Computed values

[DFT-HSE06] Mg2SrP2O8 (P-3, trigonal), (10-11) facet, 3.9 Å thin film: surface energy σ = 0.55 J/m²